Simulation summary

We ran DD-PBE0 on HSE06 geometries on a Re dopant on a Mg site (Re_Mg) in periclase (magnesium oxide) (charge +2, spin 3/2, about Oh symmetry, nucleus: Mg with 6 O at 2.05 to 2.15 Å, 3.04 Å from the atom with the most spin, mean of 12 alike) and found that its ²⁵Mg nuclear quadrupole coupling constant is -2.17 MHz and its Voronoi atomic spin population ρ is 0.002 electrons.
We ran r²SCAN on HSE06 geometries on the Mg–Nb complex (Mg_Hf–Nb_Hf) in baddeleyite-type hafnium oxide (charge 0, spin 1/2, about C1 symmetry, nucleus: Mg with 6 O at 2.10 to 2.23 Å, part of the defect, 2.17 Å from the atom with the most spin) (remark: this charge is never the stable one) and found that its ²⁵Mg nuclear quadrupole coupling constant is -4.90 MHz and its Voronoi atomic spin population ρ is -0.004 electrons.